{"formula": "gamma-molybdenum monocarbide", "measured": "MoC (NaCl type, Fm-3m): band gap = 0 eV (a metal, no gap)", "xc": "rVV10", "calculated band gap Eg [eV]": 0.00}
{"formula": "K2S", "sg": "Fm-3m", "xc": "HSE06", "calculated band gap Eg [eV]": 3.43}